Simulation summary

Task: estimate the harmonic transition-state theory on rev-vdW-DF2 result for the reaction Ir(EtCp)(chd)* + O* → Ir(cyclo[C(CH2CH2)CHCHCHCH])(chd)* + OH* on Ir(100) (chd: 1,3-cyclohexadiene) (remark: this method missed its lab check on barriers; an adsorbed state has a lower form, perhaps behind a barrier).
Answer: log10 of the forward rate constant in s⁻¹ at 200 °C, per site at unit coverages 2.3, log10 of the forward rate constant in s⁻¹ at 300 °C, per site at unit coverages 4.0 and log10 of the forward rate constant in s⁻¹ at 400 °C, per site at unit coverages 5.3

Task: estimate the G0W0@ωB97X-D3(BJ)//ωB97X-D3(BJ) result for gaseous SiCl(SH) (name: chloro(sulfanyl)silicon).
Answer: electron binding energy of occupied level 1, numbered downward from the highest with degenerate levels taken together 9.6 eV, electron binding energy of occupied level 2, numbered downward from the highest with degenerate levels taken together 10.7 eV, electron binding energy of occupied level 3, numbered downward from the highest with degenerate levels taken together 12.2 eV, electron binding energy of occupied level 4, numbered downward from the highest with degenerate levels taken together 12.6 eV, electron binding energy of occupied level 5, numbered downward from the highest with degenerate levels taken together 13.0 eV and electron binding energy of occupied level 6, numbered downward from the highest with degenerate levels taken together 14.4 eV

Task: estimate the rev-vdW-DF2 result for the band of the scissor of BH2 bonded to B (one mode per cell) at the reacting site after the step Si-H* + B2H6 → Si-B2H5* + H2 on H-passivated Si(100)-2×1 surface made up of H–Si–Si–H dimers (1.2 nm² surface cell) (remark: the product may have lower forms).
Answer: band position (harmonic approximation) 1137 1/cm

Q: What does optB88-vdW//rev-vdW-DF2 give for the reaction CH3OH* → CH3* + OH* on Al/Cu-terminated η2-CuAl(001) (axes b < c < a) (remark: the same calculation in rev-vdW-DF2 missed its lab check)?
A: The forward activation barrier from the adsorbed reactant is 1.13 eV and the Ea,app (from the gas-phase reactant) is 0.10 eV.

Task: estimate the ωB97X-D3(BJ) result for gaseous Co(OOH)(CO)3.
Answer: μ_tot 2.87 D

Task: estimate the HISS result for a Re substitutional on Al (Re_Al) in Al1 N1 (M_tot = 0 μ_B at q = +4, M_tot = 1 μ_B at q = +3) (remark: an unsure charge correction; such barriers missed their lab check, and real ones can be far lower).
Answer: ΔEb for hole capture, q = +3 (classical, from potential energy curves along the configuration coordinate) 0.08 eV and non-radiative hole-capture barrier by Marcus theory, starting from charge state +3 0.08 eV

Task: estimate the HISS result for the Ca-vacancy pair (Ca_Hf–V_O) in monoclinic HfO2 (3-fold Hf-coordinated O site, mean distance 2.08 Å, total magnetic moment 0 μB for q = +2 and 1 μB for q = +1, metastable configuration for q = +1) (remark: one charge is never the lowest (negative U); from an extrapolated curve; such barriers missed their lab check, and real ones can be far lower).
Answer: ΔEb for electron capture, q = +2 (classical, from potential energy curves along the configuration coordinate) 0.14 eV

Task: estimate the transition-state theory on r2SCAN+rVV10 result for the ligand transfer F* + SnCl2 → Cl* + SnFCl, which hands Cl to a top Si atom (originally bonded to 3 O and 1 F) on α-cristobalite SiO2(101) with 4.9 F per nm² (1.63 nm² cell) (remark: this method missed its lab check on barriers; a lower path may exist).
Answer: common logarithm of the reaction frequency per free site in s⁻¹ at 150 °C, gas supplied at 1 Torr -8.1, common logarithm of the reaction frequency per free site in s⁻¹ at 250 °C, gas supplied at 1 Torr -6.4, common logarithm of the reaction frequency per free site in s⁻¹ at 350 °C, gas supplied at 1 Torr -5.2, lg(k/s⁻¹) at 150 °C, reactant already adsorbed -2.5, lg(k/s⁻¹) at 250 °C, reactant already adsorbed 0.3 and lg(k/s⁻¹) at 350 °C, reactant already adsorbed 2.2

Q: What does HSE06 (relaxed in HSE06) give for the N dopant at the O site of amorphous In-Ga-O with cation ratio In:Ga = 1:5 (remark: a learned potential made the glass; not checked against measurements, and a related check on crystals missed; the sites that gave a value needn't be typical)?
A: The standard deviation over sites of the reaction energy for filling the O vacancy from ½N2 (charge +2 when empty, -1 when filled, Fermi level at the CBM) is 1.15 eV.

Task: estimate the r2SCAN ΔSCF on r2SCAN+rVV10 geometries result for a Ru atom (bonded to 8 C, and to 3 Co of the surface) of intact adsorbed (benzene)(1,3-cyclohexadiene)ruthenium on bare Co(0001) (coverage 1.19 per nm²) (remark: its lab check passed, but had no case like this; partly dissociated, with a bond stretched by over 18%; its calibration, in a metal, may not carry over; less sure for a transition metal in a compound).
Answer: BE(Ru 3d5/2) relative to the Fermi edge with single-line experimental calibration 279.84 eV

Q: What does PBEsol on HSE06 geometries give for Sr on Ga's site in wurtzite GaN (P63mc) (charge +1, spin 1, about Cs symmetry, nucleus: Ga with 4 N at 1.91 to 1.96 Å, 1.96 Å from the atom with the most spin, mean of 2 alike) (remark: the isotropic part lacks core polarization)?
A: The Fermi contact term for ⁶⁹Ga is -29.0 MHz and the ⁶⁹Ga anisotropic hyperfine parameter b (A∥ = a + 2b) is -0.58 MHz.

Q: What does harmonic transition-state theory on rev-vdW-DF2 give for the reaction Ru(C6H6)(tmm)* → Ru(CH2C(CH)CH2)(C6H6)* + H* on Ru(0001) precovered with 10.1 O per nm² (1.59 nm² cell, tmm: trimethylenemethane) (remark: this method missed its lab check on clean surfaces' barriers; any barrier to entering the layer is left out; may be too fast, as any rise to the separated fragments isn't counted)?
A: The log10(reaction probability per collision from the gas) at 300 °C, site blocking by the layer ignored is -3.8.

Task: estimate the HSE06 ΔSCF on r2SCAN geometries result for Hf on La's site next to N on O's site in hexagonal La2O3 (P-3m1) (charge -2, on the O site with 4 La at 2.37 to 2.45 Å, atom: N with 1 Hf at 2.02 Å and 4 La at 2.44 to 3.28 Å, part of the defect) (remark: such values missed their lab check).
Answer: N 1s core-level shift with respect to N_O in the -1 charge state 0.15 eV

Task: estimate the r2SCAN+rVV10 result for Ta at an interstitial site (Ta_i) in Ge4 S3 Se1 (P-1, No. 2) (alloy with an ordered atomic arrangement) (remark: this charge state isn't settled).
Answer: QTAIM charge of the Ta atom with the defect in the +5 charge state 1.89 e, QTAIM charge of the Ta atom with the defect in the +4 charge state 1.74 e, QTAIM charge of the Ta atom with the defect in the +3 charge state 1.55 e, QTAIM charge of the Ta atom with the defect in the +2 charge state 1.48 e, QTAIM charge of the Ta atom with the defect in the +1 charge state 1.61 e and QTAIM charge of the Ta atom with the defect in the 0 charge state 1.59 e

Task: estimate the HSE06 on r2SCAN geometries result for a Zn atom (bonded to 4 O; 3.54 Å from the defect) at an O vacancy (charge +2; the missing O was bonded to 1 Ga and 3 Zn; nearest metals Ga at 1.8 Å, Zn at 2.2 Å, Zn at 2.3 Å, Zn at 2.3 Å and Zn at 3.1 Å) in amorphous oxide of Ga and Zn in the atomic ratio 1:2 (remark: such values missed their lab check; a learned potential made the glass).
Answer: zinc-67 quadrupolar coupling C_Q -29.1 MHz

Task: estimate the LDA result for 1L SiSe (SnS-type) with a neutral 180° domain wall (started on a row with an upper metal, two walls per 10 cells) (remark: not checked against measurements; the walls overlap; the gap closes, so it's sensitive to the k-mesh; the wall may be at a saddle, and functionals differ widely).
Answer: domain wall energy (negative if stripe domains are favored) 58.61 meV/Å

Q: What does PBEsol on HSE06 geometries give for an O vacancy with added S (charge +2; 0.7 Å into the amorphous InGaZnO4 from the interface; nearest its centre are S at 0.0 Å, O at 1.7 Å and In at 2.4 Å) in a stack of a-Al2O3/a-InGaZnO4 stack (remark: atoms' shifts narrowly missed their lab check; one small model of the interface; includes a wider rearrangement of the stack; atoms move off their sites)?
A: The initial-state O 1s BE with the defect minus that without it, for one atom 1.7 Å from the defect center is 1.91 eV, the initial-state In 3d BE with the defect minus that without it, for one atom 2.4 Å from the defect center is 0.61 eV, the initial-state O 1s BE with the defect minus that without it, for one atom 2.6 Å from the defect center is 0.96 eV, the initial-state Zn 2p BE with the defect minus that without it, for one atom 2.6 Å from the defect center is 0.46 eV, the initial-state Ga 2p BE with the defect minus that without it, for one atom 2.6 Å from the defect center is 0.39 eV and the initial-state O 1s BE with the defect minus that without it, for one atom 2.9 Å from the defect center is -0.25 eV.

Task: estimate the RPBE result for diffusion of the interstitial F along the Σ3 (112)[1-10] symmetric tilt grain boundary in CsCl-type RhAl (remark: not checked against measurements).
Answer: ΔE_seg (reference: same defect in bulk RhAl, negative = segregation favored) -1.36 eV

Task: estimate the r2SCAN+rVV10//rev-vdW-DF2 result for the reaction CHCHC* → C2H2* + C* on Al-terminated NiAl(100) (remark: not checked against measurements).
Answer: ΔE of reaction with adsorbates at infinite separation -0.87 eV

Q: What does optB88-vdW//rev-vdW-DF2 give for Mo((CH3)3CN)2(N(CH3)2)2* dissociating to Mo((CH3)3CN)2(CH3NCH2)(N(CH3)2)* + H* on Mo(110) with θ(Si) = 14.3 nm⁻² (supercell area of 1.75 nm²) (remark: the same calculation in rev-vdW-DF2 missed its lab check on clean surfaces' barriers; the clean surface's cell may differ in width)?
A: The difference in gas-referenced transition-state energy between the covered and clean surfaces (covered − clean) is 3.83 eV.

Task: estimate the HISS result for an interface-adjacent O vacancy for o-HfO2(100) on a-SiO2 (3.3 Å into the amorphous SiO2 from interface 2, at a site bonded to 2 Si, Fermi level at the VBM of orthorhombic HfO2, against O2 molecules) (remark: one site in one model; not checked against measurements).
Answer: ΔEf, charge state +2 1.56 eV, ΔEf, charge state +1 4.43 eV and ΔEf, charge state 0 5.87 eV

Q: What does ωB97M-V/SMD//B3LYP-D4 with no outer waters give for the aqueous equilibrium [Cr(H2O)6]³⁺ + C2H4O7P2⁴⁻ ⇌ [Cr(C2H5O7P2)(OH)(H2O)3]⁻ + 2 H2O (ligand, in any protonation state: 1-hydroxyethane-1,1-diphosphonate) (remark: this method missed its lab check; the method's mean absolute error on like measurements is 9.3 log units)?
A: The common logarithm of the equilibrium binding constant at 25 °C is 51.8 and the standard Gibbs free energy change for the reaction at 25 °C is -295.8 kJ mol⁻¹.

Q: What does r²SCAN give for near-interface N_C in SiO2/4H-SiC (polar faces) (3.9 Å inside 4H-SiC from interface 1, SiO2/4H-SiC on the (0001) Si face) (remark: one site in one model; one charge is only metastable; the same calculation in HSE06 missed its lab check)?
A: The (+1/0) charge transition level above the VBM of 4H-SiC is 2.81 eV, the (+1/-1) charge transition level above the VBM of 4H-SiC is 2.73 eV and the (0/-1) charge transition level above the VBM of 4H-SiC is 2.65 eV.

Task: estimate the harmonic transition-state theory on optB88-vdW//rev-vdW-DF2 result for the reaction Zr(C2H5)I3* → ZrI3* + C2H5* on Al-terminated D023-ZrAl3(110) (remark: the same calculation in rev-vdW-DF2 missed its lab check on barriers).
Answer: log10 of the forward rate constant in s⁻¹ at 200 °C 7.5, log10 of the forward rate constant in s⁻¹ at 300 °C 8.6, log10 of the forward rate constant in s⁻¹ at 400 °C 9.3 and log10 of the reverse rate coefficient in s⁻¹ per surface site at 300 °C, for unit coverages of the reacting species 8.9

Task: estimate the r²SCAN result for a Ga atom (bonded to 4 O; 2.44 Å from the defect) at interstitial H (charge -1; as a hydroxyl; nearest metals Ga at 2.4 Å, Ga at 2.5 Å, Ga at 2.6 Å, Ga at 2.6 Å and Ga at 2.9 Å) in Ga2O3 (amorphous) (remark: not checked against measurements; a learned potential made the glass; metals trap two of the electrons; includes a lasting rearrangement of the glass; without the cell's charged background, about 0.2 eV higher per unit of positive charge; with the core hole its sign may differ).
Answer: initial-state gallium 1s core-electron binding energy minus its mean value in the film without defects 0.02 eV and initial-state contribution to the Ga 1s binding energy shift, referenced to the same atom with no defect present 0.07 eV

Q: What does PBEsol ΔSCF on r2SCAN+rVV10 geometries give for a Si atom (in SiH2; bonded to 2 H, and to 2 O of the surface) of the adsorbed product of the step O-H* + O-SiH3* → (O)2SiH2* + H2 (earlier: SiH3(NiPr2) binds at O-H and loses NiPr2 as HNiPr2) on hydroxylated α-Al2O3(0001), with 15.3 bridging OH per nm² (coverage 0.73 per nm²) (remark: its lab check passed, but had no case like this; the product may have lower forms)?
A: The EB(Si 2p3/2) (adsorbate-free surface E_vac = 0, calibrated to one experimental line) is 105.38 eV.

Task: estimate the harmonic transition-state theory on RPBE//rev-vdW-DF2 result for the reaction IrCl(CO)3* + H* → Ir(CO)3* + HCl* on Si-terminated IrSi(011) (axes b < a < c) precovered with 10.2 H per nm² (supercell area of 1.57 nm²) (remark: the layer rearranges into a higher form than its reference, and a lower one may exist; only an estimate, as no saddle converged; may be too fast, as any rise to the separated fragments isn't counted).
Answer: log10 of the forward rate constant in s⁻¹ at 200 °C, per site at unit coverages -0.8, log10 of the forward rate constant in s⁻¹ at 300 °C, per site at unit coverages 1.7 and log10 of the forward rate constant in s⁻¹ at 400 °C, per site at unit coverages 3.4

Q: What does LAK on r2SCAN geometries give for a Ga atom (neighbours O at 1.83, 1.85 and 1.86 Å; nearest metal Zn at 2.70 Å; 1.56 Å from the defect) with the most spin in its sphere at an O vacancy with one H 3.4 Å away (charge 0; as H on metal; the missing O was bonded to 1 Ga and 3 Zn; the metals nearest to the vacant site are Ga at 1.6 Å, Zn at 1.9 Å, Zn at 2.4 Å, Zn at 2.5 Å and Zn at 3.3 Å) in amorphous oxide of Ga and Zn in the atomic ratio 1:5 (remark: a learned potential made the glass; the structure isn't a minimum in HSE06; this form is never the stable one in HSE06)?
A: The s-channel spin population in the atom's projector augmented-wave sphere is 0.068 electrons, the spin-up minus spin-down p occupancy of the atom's PAW sphere is 0.105 electrons and the d spin density integrated over the atom's PAW sphere is 0.010 electrons.

Q: What does HSE06 give for Au on Zr's site in monoclinic ZrO2 (P21/c) (charge +2, spin 1/2, about C1 symmetry, nucleus: Zr with 7 O at 2.03 to 2.28 Å, 2.17 Å from the atom with the most spin) (remark: the isotropic part is numerically unsure by about 3 MHz; the isotropic part lacks core polarization)?
A: The A(⁹¹Zr) principal value (smallest in magnitude) is 11.1 MHz, the intermediate-magnitude principal value of the ⁹¹Zr hyperfine tensor is 12.1 MHz and the largest-magnitude principal value of the ⁹¹Zr hyperfine tensor is 12.9 MHz.

Q: What does HSE06 on HSE06+D3(BJ) geometries give for an O atom (bonded to 3 Hf at 2.07 to 2.23 Å; 0.0 Å from the defect's centre; 1.6 Å into the amorphous HfO2 from the interface) at an O dangling bond (backed by three Hf) (charge -1; 1.6 Å into the amorphous HfO2 from the interface) in a stack of HfO2 (amorphous) on WS2 (monolayer) (remark: one small model of the interface)?
A: The net charge on O from ground-state IAO population analysis is -0.82 e.

Task: estimate the r2SCAN+rVV10 on rev-vdW-DF2 geometries result for an ordered monolayer of the carboxylic acid C8H8O2 (R-COOH → RCOO* + H*, R = benzyl, H* on a surface anion) on bare monoclinic WO3(001) (remark: this kind of calculation missed its lab check; at one density or more, protons moved, so the layer isn't quite the equation's product).
Answer: optimal packing density in terms of energy per molecule, comparing 1.84 and 3.69 3.69 molecules/nm²

Q: What does r2SCAN with a full core hole give for an O atom (neighbours Zn at 1.92 Å (which has 4 O), Zn at 1.94 Å (4 O), In at 2.09 Å (5 O), Zn at 2.10 Å (5 O)) in amorphous oxide of In and Zn in the atomic ratio 1:2 (quenched, defect-free, sample ID 4, 1 eV broadening applied, energy calibrant: measured ZnO peak) (remark: not checked against measurements; a learned potential made the glass)?
A: The σ_peak (O K-edge absorption, 1st of 2 peaks) is 1.14 Mb and the absolute height of the 2nd of 2 peaks in the oxygen K-edge absorption spectrum is 0.67 Mb.